{"formula": "TiI4 adsorbed on Al-terminated γ-TiAl(110) precovered with 3.7 CH3CH(CH2)CH3 per nm²", "case": "1.37 nm² cell", "xc": "rev-vdW-DF2", "remark": "the surface itself rearranges; an adsorbed state may be short-lived; may include a further rebuilding of the surface", "max. Ti-I bond length (adsorbate) [Å]": 2.62}